Task: estimate the DD-PBE0 on HSE06 geometries result for Mg on Zn's site next to interstitial F in InGaZnO4 in P2/m (Ga and Zn ordered in rows, charge 0, spin 1/2, about C1 symmetry, nucleus: Mg with 1 F at 1.88 Å and 5 O at 1.96 to 2.18 Å, part of the defect, 2.18 Å from the atom with the most spin) (remark: a lower, rearranged state exists).
Answer: CQ(²⁵Mg) -10.8 MHz and N↑ − N↓ in the atom's Voronoi cell 0.002 electrons

Task: estimate the DD-PBE0 on HSE06 geometries result for N at the O position (N(O)) in B1 magnesium oxide (charge +2, spin 1/2, about C2v symmetry, nucleus: Mg with 6 O at 2.04 to 2.29 Å, 3.06 Å from the atom with the most spin, mean of 2 alike) (remark: this charge is never the stable one).
Answer: CQ(²⁵Mg) 6.08 MHz and N↑ − N↓ in the atom's Voronoi cell 0.005 electrons